DFT results

When La3Ni (space group Pnma, orthorhombic) is calculated with r²SCAN+rVV10, the volume is 29.4 Å³ per atom.